Computed values

1. Sc2InO [R-3m]: HSE06 lowest optical phonon frequency at Γ (imaginary shown as negative) 102.8 cm-1
2. LiOsBi2O6 [R3, rhombohedral]: SevenNet-0 (machine-learned potential) lowest optical phonon frequency at Γ (imaginary shown as negative) 68.48 cm-1
3. VRhAuZn [I-4m2, tetragonal]: PET-OMat-S (machine-learned potential) lowest optical phonon frequency at Γ (imaginary shown as negative) 101.4 cm-1
4. BaMg2Si2O7 [C2/c]: r2SCAN lowest optical phonon frequency at Γ (imaginary shown as negative) 54.30 cm-1
5. Fe7Ni2 [P-31m]: MEAM (force field) lowest optical phonon frequency at Γ (imaginary shown as negative) 97.23 cm-1
6. Hf2TaMoS8 [P3m1]: rVV10 lowest optical phonon frequency at Γ (imaginary shown as negative) 18.84 cm-1
7. Ag2CuAl4 [R3m]: MACE-MPA-0 (machine-learned potential) lowest optical phonon frequency at Γ (imaginary shown as negative) 43.20 cm-1
8. Mg3Y3Au2Cu [P-62m, hexagonal]: PET-OMat-S (machine-learned potential) lowest optical phonon frequency at Γ (imaginary shown as negative) 64.69 cm-1
9. LaYAg3Zn [Cm, monoclinic]: SevenNet-l3i5 (machine-learned potential) lowest optical phonon frequency at Γ (imaginary shown as negative) 40.76 cm-1
10. HSbS2 [C2/m, monoclinic]: PET-OMat-S+D3(BJ) (machine-learned potential) lowest optical phonon frequency at Γ (imaginary shown as negative) 41.37 cm-1
11. Ti3TaC3 [Cmcm, orthorhombic]: PBEsol lowest optical phonon frequency at Γ (imaginary shown as negative) 129.8 cm-1
12. La2RhNiB2N2 [P-4m2, tetragonal]: HSE12 lowest optical phonon frequency at Γ (imaginary shown as negative) 119.2 cm-1
13. ordered SnNBr0.5I0.5 [Pmm2, orthorhombic]: rev-vdW-DF2 lowest optical phonon frequency at Γ (imaginary shown as negative) 43.07 cm-1
14. NaTlGeF6 [F-43m, cubic]: PBEsol lowest optical phonon frequency at Γ (imaginary shown as negative) 65.92 cm-1, mean high-frequency relative permittivity 2.344, orientationally averaged refractive index in the long-wavelength limit 1.531, birefringence (ne − no) 0.000
15. CuGeSe2 [R-3m, rhombohedral]: PET-OMAD-S (machine-learned potential) lowest optical phonon frequency at Γ (imaginary shown as negative) -37.92 cm-1
16. IrNi3Ge2Si2 [Amm2]: SevenNet-0 (machine-learned potential) (remark: doubtful: it relaxed to a cell whose proportions differ from the given one's by over 8%) lowest optical phonon frequency at Γ (imaginary shown as negative) 70.97 cm-1
17. CoAuCu4Sn6 [P-3m1]: MACE-MPA-0 (machine-learned potential) lowest optical phonon frequency at Γ (imaginary shown as negative) 37.70 cm-1
18. C20H14N2S6 [P21/c, monoclinic], pressurized to 3 GPa: PET-MAD-S 1.6+D3(BJ) (machine-learned potential) lowest optical phonon frequency at Γ (imaginary shown as negative) 45.11 cm-1
19. Co3Fe3Cu2 [Cmmm, orthorhombic]: PBEsol lowest optical phonon frequency at Γ (imaginary shown as negative) 125.8 cm-1
20. C28H20F4N6 [P21/m, monoclinic]: optPBE-vdW (remark: doubtful: the cell isn't fully relaxed) lowest optical phonon frequency at Γ (imaginary shown as negative) 20.62 cm-1
21. Cs2ZrClBr5 [I4mm]: PET-OMat-S (machine-learned potential) lowest optical phonon frequency at Γ (imaginary shown as negative) 13.98 cm-1
22. V6CuCo [Pm-3, cubic]: SevenNet-l3i5 (machine-learned potential) lowest optical phonon frequency at Γ (imaginary shown as negative) 152.1 cm-1
23. In6NP4As [P3m1, trigonal]: SevenNet-l3i5 (machine-learned potential) lowest optical phonon frequency at Γ (imaginary shown as negative) 34.91 cm-1
24. Ba6InAu [I4/mmm, tetragonal]: PET-MAD-S 1.6 (machine-learned potential) lowest optical phonon frequency at Γ (imaginary shown as negative) 24.01 cm-1